Calculated properties

When the (110) surface of Ti2CO (space group I41/amd) (7.5 Å film) is calculated with MACE-MPA-0 (machine-learned potential), the surface energy is 2.83 J/m2. When the (110) surface of V8Ru (space group I4/mmm) (18.8 Å thick film) is calculated with PBEsol, the surface energy is 2.99 J/m2.